Simulation summary

With DFT-r2SCAN, we obtain for a sheet of Mo5Se8Te2 (Cm) (2 layers) a valence band maximum below the vacuum level of 5.2 eV.
Calculations on the (110) surface of Ti3NbFe2 (P4/mmm) (4.1 Å film) with DFT-HSE06 yield a theoretical bandgap of 0.0 eV.
Calculations on PrLi₃Sb₂ (P-3m1) with MS-B86bl (remark: doubtful: it includes the strain energy of another functional's geometry) yield a formation energy from the elements of -0.9 eV per atom.
With DFT (LDA), we obtain for Cs5F4Cl (C2/m) (remark: doubtful) a directionally averaged hole effective mass (harmonic mean) of 4.674 m_0.
With MACE-MPA-0+D3(BJ) (machine-learned potential), we obtain for Al3As2Sb (P63mc) a C44 of 28.20 GPa, a ν_VRH of 0.324, a theoretical Vickers hardness (Hv, empirical model) of 4.726 GPa, a longitudinal sound velocity vl (polycrystalline) of 5.494 km s⁻¹, a S-wave velocity of the polycrystalline material of 2.806 km s⁻¹ and an elastic-constant Debye temperature TD of 322.0 K.
With DFT-r2SCAN, we obtain for ordered MgGeP₀.₅Sb₁.₅ (C2) an elastic-constant Debye temperature TD of 255.1 K.
Calculations on Al₂Mo₅Ti (R-3m) with r²SCAN-L yield a density of states N(E) averaged over approximately EF ± 0.4 eV of 1.139 states/eV per atom.
Calculations on Nb₄Ta₄CN₃ (P3m1) with optPBE-vdW yield a density of states N(E) averaged over approximately EF ± 0.4 eV of 0.428 states/eV per atom.
With r²SCAN+D3(BJ)-ATM, we obtain for the (010) surface of Ga2Ti2O7 (P21/c) (9.8 Å film) a valence band maximum below the vacuum level of 7.5 eV.
Calculations on the (11-20) surface of Ba2NiGe (R3m) (8.5 Å film) with DFT-PBEsol yield a surface energy σ of 0.6 J/m2.
With DFT-PBEsol, we obtain for the point defect Ni_In (4-fold site) in In₃S₄ (Fd-3m) (8.33% Ni substitution) a cell length a of 10.78 Å, a mean dopant–neighbour distance over the 4 closest atoms of 2.247 Å and a ΔV/V (per-atom volumes) of -5.739 %.
Calculations on SrLi₂Se₂ (P-3m1) with DFT-r2SCAN yield a me* of 0.62 m_0.
Calculations on TaNbCN (P63mc) with revTPSS yield a density of states N(E) averaged over approximately EF ± 0.4 eV of 0.311 states/eV per atom.
With DFT-HSE06, we obtain for the point defect Hf_Sr (14-fold site) in Al₆Sr₅ (P-6m2) (1/20 substitution) (remark: doubtful: it includes the strain energy of another functional's geometry) a substitution energy E_sub of 0.6 eV.
With DFT-r2SCAN, we obtain for the neutral point defect V_Na (site 2 of 2) in BiTlNa₂I₆ (R3) (30 atoms/cell) an average nearest-neighbor outward relaxation at the defect site of 0.008 Å and a maximum displacement of a host atom from its unrelaxed position of 0.218 Å.
Calculations on a neutral N vacancy (site 5 of 6) in Cr3HfTi2N6 (P3m1) (48-atom cell, from the pure elements) with DFT-HSE06 (remark: doubtful: it includes the strain energy of another functional's geometry) yield a formation energy E_f of 2.9 eV.
With DFT-PBEsol, we obtain for the (100) face of CsPO₂H₂ (Pnma) (12.7 Å slab) a valence band maximum below the vacuum level of 5.6 eV.
Calculations on TaScC₂ (Pmmn) with PET-MAD-S 1.6 (machine-learned potential) yield an incompressibility of 211 GPa.
With DFT-PBEsol, we obtain for the (010) face of Sn₃Pd₂Sr₃ (C2/m) (7.0 Å slab) a theoretical bandgap of 0.0 eV.
With DFT (LDA), we obtain for MoW₂NbTe₈ (Pmm2) (remark: doubtful: the average over energy may be far from the value at the Fermi level itself, and can even change the other way) a density of states N(E) averaged over approximately EF ± 0.4 eV of 0.382 states/eV per atom.
With r²SCAN+rVV10, we obtain for AlMn₂Si (P4/mmm) a cell volume per atom of 12 Å3/atom.
With vdW-DF-cx, we obtain for the point defect In_Mg (site 1 of 3) in Ga₂Mg₆Sr (P4/mmm) (1/24 substitution) (remark: doubtful: it includes the strain energy of another functional's geometry) a substitution energy E_sub of -0.4 eV.
Calculations on the (001) face of ordered Sr₀.₈Ca₀.₂O (I4/m) (10.1 Å slab) with SCAN+rVV10 yield a valence band maximum below the vacuum level of 3.8 eV.
Calculations on the (010) face of ordered Mg₀.₂₅Cd₀.₂₅Zn₀.₅Se (Cm) (4.1 Å slab) with HISS yield a theoretical bandgap of 3.7 eV.
Calculations on BiTaO4 (P-1) with MACE-MPA-0+D3(BJ) (machine-learned potential) yield a formation energy from the elements of -2.5 eV per atom.
Calculations on the (001) face of CrLaF₆ (Fm-3m) (12.6 Å slab) with DFT-PBEsol yield a valence band maximum below the vacuum level of 5.6 eV.
With r²SCAN+rVV10, we obtain for a two-dimensional crystal of Ta₂Hf₃S₂Se₈ (Cm) (thickness 1 layer) a density of states N(E) averaged over approximately EF ± 0.2 eV of 0.321 states/eV per atom.
With DFT-PBEsol, we obtain for the (110) face of PtFeTi₂ (P4/mmm) (6.0 Å slab) a density of states N(E) averaged over approximately EF ± 0.2 eV of 0.791 states/eV per atom.
With DFT-r2SCAN, we obtain for Cd₅Mg₂STe₆ (Cm) a theoretical width of the largest electronic gap close to EF of 1.389 eV and a theoretical E_gap (HOMO-LUMO) of 1.389 eV.
With EAM (force field), we obtain for Cu₅AgNi₂ (Pmm2) a cell volume per atom of 13 Å3/atom.
Calculations on Nb3V2C2N3 (P3m1) with SCAN+rVV10 yield a density of states N(E) averaged over approximately EF ± 0.4 eV of 0.507 states/eV per atom.
Calculations on NiPtO₂ (R-3m) with DFT-PBEsol (remark: not the ground state) yield a density of states N(E) averaged over approximately EF ± 0.2 eV of 0.490 states/eV per atom, a mean magnitude of the group velocity on the Fermi surface of 3.595 10⁵ m/s, a spin polarization around the Fermi energy of 64.53 % and a largest on-site spin moment of 0.843 Bohr magnetons.